Calculated properties

We ran r2SCAN on the bcc Ta(110) / Si-terminated fluorite CoSi2(111) junction (bottom-up sequence, lattice matching 8:5 (surface cells), largest strain 0.8%, in-plane rotation of close-packed rows 25° per successive crystal) (remark: this method missed its lab check; an idealized interface) and found that its Ta/CoSi2 work of adhesion, Ta lower and CoSi2 upper is 3.83 J/m^2.

When dissociation of adsorbed SiClF2 into SiF2* and Cl* on Si-terminated t-WSi2(112) (tetragonal) is calculated with RPBE//rev-vdW-DF2 (remark: the saddle has no imaginary mode on a rigid slab; the surface itself rearranges), the energy barrier for the surface reaction from the adsorbed initial state is 0.51 eV.

We ran rev-vdW-DF2//r²SCAN+rVV10 on aniline adsorbed on α-cristobalite SiO2(101) with 2.4 OSiMe3 and 2.4 OH per nm² (non-dissociative adsorption, θ = 0.61 nm⁻²) (remark: not checked against measurements; distant slab atoms move, so it may depend on the cell's size; one of several forms of this termination) and found that its binding energy to the surface (negative if bound) is -0.76 eV.

We ran PBEsol + non-self-consistent spin-orbit coupling on rescaled r²SCAN geometries on a freestanding 1.75-nm-thick (0001)-oriented thin film of MoP (P-6m2) (11 atomic layers, Mo-terminated on both sides, ordered N adlayer of 5.5 atoms/nm² on the top surface) and found that its electronic density of states D(EF) per atom of the conducting material is 0.545 states/(eV atom).

We ran r²SCAN+rVV10 on GaN in the NaCl (B1) structure containing 8.33% erbium on the metal sites (zero pressure, one Ga44Er4N48 SQS) and found that its volume per cation is 19.56 Å³.

When a Ni substitutional on B in B2Zr (P6/mmm) (chemical potentials bounded by the elemental phases or spontaneous vacancy formation, competing compounds not considered) is calculated with PBEsol on r²SCAN geometries (remark: not checked against measurements; may not be converged with the cell's size), the dissolution energy of Ni from bulk Ni (Zr-rich) is 0.43 eV and the dissolution energy of Ni from bulk Ni (B-rich) is 2.05 eV.

When N in an interstitial position in ordered Hf0.5Zr0.5O2 (P-1) (atomically ordered alloy) is calculated with DD-RSH-CAM (remark: a lower state may be missing; a further charge may be stable; this method missed its lab check), the highest stable charge state is 3 e.

When dysprosium-doped wurtzite GaN (25% of cation sites) (zero stress, one Ga36Dy12N48 SQS supercell, coherent switching path through the planar layered-hexagonal structure) is calculated with r²SCAN+rVV10 (remark: 4f levels left out), the transition-state cell volume normalized per cation site is 25.05 Å³, the (c/a)_TS is 1.376 and the computed Eg (at the transition state) is 1.43 eV.

When the aqueous equilibrium [Cu(H2O)6]²⁺ + C4H4NO2⁻ ⇌ [Cu(C4H4NO2)(H2O)4]⁺ + 2 H2O (ligand, in any protonation state: succinimidate) is calculated with ωB97M-V/SMD//B3LYP-D4 with 12 explicit outer waters (remark: this method missed its lab check; the method's mean absolute error on like measurements is 1.8 log units; a structure keeps a stray imaginary mode), the log10 of the stability constant at 25 °C is 7.1 and the standard reaction free energy ΔG° at 25 °C is -40.8 kJ/mol.

We ran r2SCAN on polar orthorhombic (Pca21) ZrO2 with Y on 6.25% of the cation sites, Ga on 6.25% of the cation sites and compensating vacancies on 3.12% of the O sites (stress-free, one quasi-random Zr28Y2Ga2O62 cell) (remark: not checked against measurements; the polar phase is strongly distorted) and found that its BH is 194 GPa and its G_VRH is 83 GPa.

We ran ωB97X-D3(BJ) on the reactant complex of the gas-phase protolysis ScCl3 + HI → ScCl2I + HCl (singlet) and found that its H-Cl bond distance (bond that forms during the reaction) is 4.07 angstrom and its bond order (Mayer) of the H–Cl bond formed on going from reactants to products is 0.00.

We ran HSE06 on a defect pair of a F substitutional on O and F in an interstitial position in c-In2O3 (charge +1, spin 1/2, about C1 symmetry, nucleus: O with 4 In at 2.09 to 2.45 Å and 1 F at 2.39 Å, with the most spin) and found that its isotropic part of the ¹⁷O hyperfine tensor is -29.8 MHz, its ¹⁷O dipolar hyperfine coupling T (A∥ = a_iso + 2T) is -79.9 MHz, its ¹⁷O quadrupolar coupling constant CQ is -8.78 MHz, its EFG asymmetry (Vxx − Vyy)/Vzz is 0.24, its net spin within the atom's Voronoi cell is 0.497 electrons and its l = 0 projected spin population in the atom's PAW sphere is 0.008 electrons.

When outward carbon transport at the (110)-oriented tantalum surface (θ_C = 1.6 nm⁻², IS: lowest subsurface minimum at depth ≤ 2.15 Å, FS: lowest on-surface minimum) is calculated with r²SCAN+rVV10 + harmonic transition-state theory on rescaled rev-vdW-DF2 geometries and vibrations, the log₁₀(k/s⁻¹) at 200 °C is -0.4, the log₁₀(k/s⁻¹) at 300 °C is 2.0 and the log₁₀(k/s⁻¹) at 400 °C is 3.7.

We ran ωB97X-D3(BJ) on the gas-phase reaction MoOCl4 + SiH(OSiH3)3 → MoO(Si(OSiH3)3)Cl3 + HCl (second reactant: a molecular model of a hydride; surface modeled: silica) (remark: a species has a lower, rearranged form) and found that its entropy of reaction at 298 K and 1 bar is -34.0 J/(mol K) and its ZPE contribution to the enthalpy of reaction is -4.4 kJ/mol.

We ran HSE06 ΔSCF on r²SCAN+rVV10 geometries on a C atom (in C8H8O2Ru; bonded to O and Ru; one of 2 alike) of the adsorbed product of the step Ru(chd)(CO)3 → Ru(chd)(CO)2* + CO (chd = 1,3-cyclohexadiene) on (-111)-oriented monoclinic HfO2 after surface hydroxylation (2.3 × 10¹⁴ terminal and 2.3 × 10¹⁴ bridging OH groups/cm²) (areal coverage of 0.76 per square nanometer) (remark: its lab check passed, but had no case like this; the product may have lower forms) and found that its C 1s core-level binding energy (CLBE, from the surface's pre-adsorption vacuum level, aligned to one measured peak) is 292.41 eV.

When NMe3 adsorbed on Ru(0001), with a full layer of H in fcc hollows (non-dissociative adsorption, θ = 0.99 nm⁻²) is calculated with r²SCAN+rVV10, the minimum nonbonded N(ads)···Ru(surf) distance is 3.02 angstrom.